Task: estimate the r2SCAN result for Sc<sub>2</sub>HfRu<sub>3</sub>Si<sub>3</sub> [Amm2].
Answer: C11 230 GPa, C12 127 GPa, C13 138 GPa, C22 337 GPa, C23 107 GPa and C33 339 GPa

Task: estimate the r2SCAN result for Fe<sub>2</sub>B<sub>7</sub> [Pbam].
Answer: C11 680 GPa, C12 157 GPa, C13 153 GPa, C22 448 GPa, C23 117 GPa and C33 474 GPa

Task: estimate the r2SCAN+rVV10 result for monoclinic C₁₀H₁₀LiNO₃ [C2].
Answer: C44 3.2 GPa, C55 5.8 GPa, C66 12.1 GPa, C15 5.7 GPa, C25 -0.7 GPa and C35 2.6 GPa

Task: estimate the r2SCAN result for Mg<sub>4</sub>PtSn [C2/c].
Answer: C44 19.9 GPa, C55 19.0 GPa, C66 8.8 GPa, C15 9.0 GPa, C25 -10.5 GPa and C35 -25.1 GPa

Q: What does r2SCAN give for TaNbMo<sub>4</sub> [Cmmm]?
A: The C11 is 386 GPa, the C12 is 154 GPa, the C13 is 207 GPa, the C22 is 423 GPa, the C23 is 153 GPa and the C33 is 385 GPa.

Q: What does r2SCAN give for BaTaO3 [Pm-3m]?
A: The C11 is 375 GPa, the C12 is 107 GPa and the C44 is 82.2 GPa.

Task: estimate the r2SCAN+rVV10 result for YAgSn<sub>2</sub>Se<sub>4</sub> [P2/m].
Answer: C44 39.8 GPa, C55 36.7 GPa, C66 22.1 GPa, C15 -14.7 GPa, C25 11.5 GPa and C35 -3.4 GPa

Task: estimate the r2SCAN result for MnFeB<sub>3</sub> [Cmcm].
Answer: C44 202 GPa, C55 168 GPa and C66 156 GPa

Q: What does r2SCAN give for Mg<sub>2</sub>PtZn<sub>6</sub> [C2/m] (remark: elastically unstable)?
A: The C46 is -20.0 GPa.

Task: estimate the r2SCAN+rVV10 result for Sr3Ca2YTe6 [C2/m].
Answer: C46 -6.7 GPa

Task: estimate the r2SCAN+U result for Fe<sub>7</sub>Ti<sub>5</sub>O<sub>18</sub> [P1].
Answer: C24 -3.9 GPa, C25 -0.1 GPa, C26 20.1 GPa, C34 0.5 GPa, C35 -1.4 GPa and C36 14.6 GPa

Q: What does r2SCAN give for LaFeSn<sub>2</sub> [P-1]?
A: The C24 is -4.3 GPa, the C25 is -0.6 GPa, the C26 is -1.2 GPa, the C34 is -8.3 GPa, the C35 is -1.2 GPa and the C36 is -0.6 GPa.